monoclinic ScAu8Ga2 (C2/m, No. 12) / DFT (r2SCAN) / volume-normalised absorption cross-section of a small spherical particle in water over 400–700 nm 14 μm²/μm³ / volume-normalised absorption cross-section of a small spherical particle in water over 700–1350 nm 3.2 μm²/μm³
BaCa2Zn (P4/mmm) / DFT (r2SCAN) / volume-normalised absorption cross-section of a small spherical particle in water over 400–700 nm 44 μm²/μm³ / volume-normalised absorption cross-section of a small spherical particle in water over 700–1350 nm 8.2 μm²/μm³
cubic Zr3Ag (Pm-3n, No. 223) / DFT (r2SCAN) / volume-normalised absorption cross-section of a small spherical particle in water over 400–700 nm 16 μm²/μm³ / volume-normalised absorption cross-section of a small spherical particle in water over 700–1350 nm 3.2 μm²/μm³
hexagonal Ni5Si3 (P63/mcm, No. 193) / DFT (r2SCAN) / volume-normalised absorption cross-section of a small spherical particle in water over 400–700 nm 17 μm²/μm³ / volume-normalised absorption cross-section of a small spherical particle in water over 700–1350 nm 5.1 μm²/μm³
KCuScSe3 (P21/m) / r2SCAN+rVV10 / volume-normalised absorption cross-section of a small spherical particle in water over 400–700 nm 9.4 μm²/μm³ / volume-normalised absorption cross-section of a small spherical particle in water over 700–1350 nm 13 μm²/μm³
trigonal CoCuSb2 (P-3m1, No. 164) / DFT (r2SCAN) / volume-normalised absorption cross-section of a small spherical particle in water over 400–700 nm 15 μm²/μm³ / volume-normalised absorption cross-section of a small spherical particle in water over 700–1350 nm 5.0 μm²/μm³
cubic BiPtS (P213, No. 198) / DFT (r2SCAN) / volume-normalised absorption cross-section of a small spherical particle in water over 400–700 nm 13 μm²/μm³ / volume-normalised absorption cross-section of a small spherical particle in water over 700–1350 nm 6.1 μm²/μm³
orthorhombic MgAlSi (Pnma, No. 62) / DFT (r2SCAN) / volume-normalised absorption cross-section of a small spherical particle in water over 400–700 nm 8.2 μm²/μm³ / volume-normalised absorption cross-section of a small spherical particle in water over 700–1350 nm 4.1 μm²/μm³
BaAu8Bi3 (P3m1) / DFT (r2SCAN) / volume-normalised absorption cross-section of a small spherical particle in water over 400–700 nm 15 μm²/μm³ / volume-normalised absorption cross-section of a small spherical particle in water over 700–1350 nm 3.6 μm²/μm³
hexagonal Mg3Ru2CuSn3 (P-62m, No. 189) / DFT (r2SCAN) / volume-normalised absorption cross-section of a small spherical particle in water over 400–700 nm 12 μm²/μm³ / volume-normalised absorption cross-section of a small spherical particle in water over 700–1350 nm 6.3 μm²/μm³
orthorhombic MgRuIn2 (Cmcm, No. 63) / DFT (r2SCAN) / volume-normalised absorption cross-section of a small spherical particle in water over 400–700 nm 14 μm²/μm³ / volume-normalised absorption cross-section of a small spherical particle in water over 700–1350 nm 4.4 μm²/μm³
Zr2Ni2Zn3 (C2/m) / DFT (r2SCAN) / volume-normalised absorption cross-section of a small spherical particle in water over 400–700 nm 15 μm²/μm³ / volume-normalised absorption cross-section of a small spherical particle in water over 700–1350 nm 5.2 μm²/μm³
cubic Ir6Al2B (Fm-3m, No. 225) / DFT (r2SCAN) / volume-normalised absorption cross-section of a small spherical particle in water over 400–700 nm 8.9 μm²/μm³ / volume-normalised absorption cross-section of a small spherical particle in water over 700–1350 nm 5.7 μm²/μm³
La2Rh4PtB4 (Fmmm) / DFT (r2SCAN) / volume-normalised absorption cross-section of a small spherical particle in water over 400–700 nm 17 μm²/μm³ / volume-normalised absorption cross-section of a small spherical particle in water over 700–1350 nm 4.8 μm²/μm³
rhombohedral Hf4AuC2N (R-3m, No. 166) / DFT (r2SCAN) / volume-normalised absorption cross-section of a small spherical particle in water over 400–700 nm 21 μm²/μm³ / volume-normalised absorption cross-section of a small spherical particle in water over 700–1350 nm 6.2 μm²/μm³
Ba2Mg5In5 (Pmmm) / DFT (r2SCAN) / volume-normalised absorption cross-section of a small spherical particle in water over 400–700 nm 15 μm²/μm³ / volume-normalised absorption cross-section of a small spherical particle in water over 700–1350 nm 4.7 μm²/μm³
MgTiCu2 (Fm-3m) / DFT (r2SCAN) / volume-normalised absorption cross-section of a small spherical particle in water over 400–700 nm 20 μm²/μm³ / volume-normalised absorption cross-section of a small spherical particle in water over 700–1350 nm 6.7 μm²/μm³
orthorhombic La3Zn4Si4 (Immm, No. 71) / DFT (r2SCAN) / volume-normalised absorption cross-section of a small spherical particle in water over 400–700 nm 12 μm²/μm³ / volume-normalised absorption cross-section of a small spherical particle in water over 700–1350 nm 5.0 μm²/μm³
tetragonal Sc2HfPd (P4/mmm, No. 123) / DFT (r2SCAN) / volume-normalised absorption cross-section of a small spherical particle in water over 400–700 nm 23 μm²/μm³ / volume-normalised absorption cross-section of a small spherical particle in water over 700–1350 nm 4.4 μm²/μm³
monoclinic YMg3Ag (P21/m, No. 11) / DFT (r2SCAN) / volume-normalised absorption cross-section of a small spherical particle in water over 400–700 nm 18 μm²/μm³ / volume-normalised absorption cross-section of a small spherical particle in water over 700–1350 nm 4.3 μm²/μm³
monoclinic Zr2IrAl (P21/m, No. 11) / DFT (r2SCAN) / volume-normalised absorption cross-section of a small spherical particle in water over 400–700 nm 14 μm²/μm³ / volume-normalised absorption cross-section of a small spherical particle in water over 700–1350 nm 4.7 μm²/μm³
trigonal CoRh2 (P-3m1, No. 164) / DFT (r2SCAN) / volume-normalised absorption cross-section of a small spherical particle in water over 400–700 nm 8.4 μm²/μm³ / volume-normalised absorption cross-section of a small spherical particle in water over 700–1350 nm 1.6 μm²/μm³
orthorhombic SrAgZn2Ge (Imm2, No. 44) / DFT (r2SCAN) / volume-normalised absorption cross-section of a small spherical particle in water over 400–700 nm 17 μm²/μm³ / volume-normalised absorption cross-section of a small spherical particle in water over 700–1350 nm 7.3 μm²/μm³
tetragonal CaAlSn2 (I4/mmm, No. 139) / DFT (r2SCAN) / volume-normalised absorption cross-section of a small spherical particle in water over 400–700 nm 12 μm²/μm³ / volume-normalised absorption cross-section of a small spherical particle in water over 700–1350 nm 5.4 μm²/μm³
InHf4N3 (P63/mmc) / DFT (r2SCAN) / volume-normalised absorption cross-section of a small spherical particle in water over 400–700 nm 17 μm²/μm³ / volume-normalised absorption cross-section of a small spherical particle in water over 700–1350 nm 3.5 μm²/μm³
orthorhombic BaCaSn3 (Cmcm, No. 63) / DFT (r2SCAN) / volume-normalised absorption cross-section of a small spherical particle in water over 400–700 nm 14 μm²/μm³ / volume-normalised absorption cross-section of a small spherical particle in water over 700–1350 nm 7.5 μm²/μm³
rhombohedral CaAg4In2 (R-3m, No. 166) / DFT (r2SCAN) / volume-normalised absorption cross-section of a small spherical particle in water over 400–700 nm 29 μm²/μm³ / volume-normalised absorption cross-section of a small spherical particle in water over 700–1350 nm 2.7 μm²/μm³
trigonal Ti8Sn2C3N3 (P-3m1, No. 164) / DFT (r2SCAN) / volume-normalised absorption cross-section of a small spherical particle in water over 400–700 nm 16 μm²/μm³ / volume-normalised absorption cross-section of a small spherical particle in water over 700–1350 nm 4.4 μm²/μm³
monoclinic Y6PSe5 (C2/m, No. 12) / DFT (r2SCAN) / volume-normalised absorption cross-section of a small spherical particle in water over 400–700 nm 36 μm²/μm³ / volume-normalised absorption cross-section of a small spherical particle in water over 700–1350 nm 9.3 μm²/μm³
Eu2O2Te (I4/mmm) / DFT (r2SCAN) / volume-normalised absorption cross-section of a small spherical particle in water over 400–700 nm 3.6 μm²/μm³ / volume-normalised absorption cross-section of a small spherical particle in water over 700–1350 nm 25 μm²/μm³
rhombohedral ErMo6S8 (R-3, No. 148) / DFT (r2SCAN) / volume-normalised absorption cross-section of a small spherical particle in water over 400–700 nm 8.0 μm²/μm³ / volume-normalised absorption cross-section of a small spherical particle in water over 700–1350 nm 1.1 μm²/μm³
orthorhombic LaRhIr (Imma, No. 74) / DFT (r2SCAN) / volume-normalised absorption cross-section of a small spherical particle in water over 400–700 nm 13 μm²/μm³ / volume-normalised absorption cross-section of a small spherical particle in water over 700–1350 nm 2.7 μm²/μm³